## GaCr3S6 (I41/amd)
DFT-r2SCAN results
maximum local magnetic moment: 2.68 μ_B
saturation magnetization: 0.00 T
energy advantage of parallel spin alignment over the best alternative arrangement: -3 meV per magnetic atom

## Fe6Ga2B (P-3m1)
DFT-r2SCAN results
density: 7.68 g/cc
decomposition energy ΔEd (compound minus competing phases): 118 meV atom⁻¹
atomization energy per atom: 4.47 eV atom⁻¹
density of states at the Fermi energy: 0.49 per eV per atom

## MnCoSi2 (P21)
DFT-PBEsol results
total magnetic moment per atom: 0.00 μB per atom

## ZrSiO4 (I41/amd), (110)-oriented surface
DFT-r2SCAN results
surface energy per unit area: 1.41 J/m^2